Simulation summary

When an In atom (bonded to 6 O at 2.16 to 2.30 Å) in amorphous In-Ga-Zn oxide (In:Ga:Zn = 1:3:2) (defect-free, quenched sample 1) is calculated with r²SCAN with semicore states (remark: such values missed their lab check, which had only other elements; a learned potential made the glass), the quadrupole coupling C_Q of ¹¹⁵In is 135 MHz.
When the reaction C10H23OSi* + H* → C10H24OSi at a full inhibitor layer of (dimethylamino)dimethyl(octyl)silane (bound by SiMe2(nOct)(NMe2) + H* → SiC10H23* + C2H7N; 2.7 per nm²) on amorphous Al₂O₃ with 7.2×10¹⁴ OH/cm² (1.11 nm² cell) is calculated with transition-state theory on ωB97M-V//r²SCAN+rVV10 (remark: r2SCAN+rVV10 missed its lab check on layers' densities and losses; crowded by its periodic images; one patch of a glass that a learned potential made; the loss may only thin the layer; the slab has a lower form), the log10 of the net rate per site in s⁻¹, ignoring competing reactions (150 °C) is -3.4, the log10 of the net rate per site in s⁻¹, ignoring competing reactions (250 °C) is 1.3, the log10 of the net rate per site in s⁻¹, ignoring competing reactions (350 °C) is 4.5 and the log10 of the net rate per site in s⁻¹, ignoring competing reactions (450 °C) is 6.7.
We ran rev-vdW-DF2 on an adsorbate layer of CN on NiSi₂(111) with Si termination (1.15 nm² cell) (remark: not checked against measurements; the surface itself rearranges; may be far too high, as forms that rebuild the surface were set aside) and found that its mean formation energy per adsorbate (15.6 per nm², against CH4(g), NH3(g) and H2(g)) is 2.98 eV.
When the O atom (of those within 4 Å) whose 1s level changes most at interstitial H (charge -1) in amorphous indium gallium oxide with an atomic In:Ga ratio of 3:1 is calculated with LAK ΔSCF on r²SCAN geometries (remark: not checked against measurements; a learned potential made the glass; some sites aren't minima in HSE06; some sites include a lasting rearrangement of the glass; most sites probably have a lower form), the scatter (1σ) of the core-level O 1s binding-energy shift (over 16 sites) is 0.38 eV.
We ran r2SCAN on interstitial Ru in amorphous HfAl₂O₅ (charge +1, mean over cells' lowest sites) (remark: this method missed its lab check; a learned potential made the glass) and found that its distance from Ru to its nearest atom is 1.97 Å.
When the formation of [Ru(C₄H₃O₄)(OH)(H₂O)₄]⁺ and H₂O from [Ru(H₂O)₆]³⁺ and C₄H₂O₄²⁻ in aqueous solution (ligand, in any protonation state: maleate) is calculated with LC-ωPBE-D3(BJ)/SMD//B3LYP-D4 with no outer waters (remark: the same calculation in ωB97M-V/SMD missed its lab check; the method's mean absolute error on like measurements is 8.8 log units), the log10 of the binding constant at 25 °C is 23.4.
We ran r²SCAN+rVV10 on the band of the umbrella of CH3 bonded to Si (3 modes per cell) at the reacting site after the step Si-H* + SiMe3(NMe2) → Si-SiMe3* + HNMe2 on Si(100)-(2×1)-H phase with all dimers doubly occupied as H–Si–Si–H (1.2 nm² cell) (remark: the product may have lower forms) and found that its harmonic wavenumber (intensity-weighted mean) is 1255 cm-1 and its harmonic wavenumber with D in place of H is 994 cm-1.
When the gas-phase dissociation InMe2(Me-amd) → InMe2 + Me-amd (Me-amd: N,N'-dimethylacetamidinato) is calculated with ωB97M-V//ωB97X-D3(BJ) (remark: not checked against measurements), the bond dissociation energy at 0 K is 3.64 eV.
When one impact of a neutral 25 eV He atom on bare W(100) (incident along the normal, on a line that passes 1.27 Å from W at the top and 1.01 Å from W 1.5 Å below the top, slab at 0 K, depths below the host's highest atom, negative above it) is calculated with r²SCAN molecular dynamics (remark: one trajectory, not a mean), the gain in potential energy (at 0.4 fs) is 0.04 eV, the gain in potential energy (at 2.2 fs) is 0.15 eV, the gain in potential energy (at 4.1 fs) is 0.45 eV, the gain in potential energy (at 6 fs) is 1.24 eV, the gain in potential energy (at 8 fs) is 4.29 eV and the gain in potential energy (at 10.1 fs) is 7.05 eV.
When gaseous IrCp(CO)(OH2)⁺ (doublet, cation of: aqua(carbonyl)(cyclopentadienyl)iridium) is calculated with ωB97X-D3(BJ), the shortest Ir-C distance (center to ligand) is 1.905 Å, the longest Ir-C distance (center to ligand) is 2.247 Å, the Ir-O distance (center to ligand) is 2.144 Å, the C-Ir-Cp angle is 130 degrees, the C-Ir-O angle is 95 degrees and the Cp-Ir-O angle is 135 degrees.
We ran optB88-vdW//rev-vdW-DF2 on CH₂NH* dissociation into CH₂* and NH* on Cu(111) (remark: the same calculation in rev-vdW-DF2 missed its lab check) and found that its activation barrier from the adsorbed reactant is 1.63 eV and its energy of the transition state relative to the gas-phase reactant is 0.86 eV.
We ran B3LYP-D4/C-PCM on the first transition state for cleavage of the Si-N bond in the silicon nitride cluster model Si(NH₂)F₂-NH₂ by aqueous OH⁻ (3 further explicit waters, etchant at 1 mol/L, associative path; at this point: Si-O forms and H transfer) and found that its Si-N distance (bond to the leaving group) is 1.697 Å, its magnitude of the imaginary frequency is 73 cm-1, its Si-O distance (forming bond) is 3.024 Å and its angle between the forming bond and the bond to the leaving group is 71 degrees.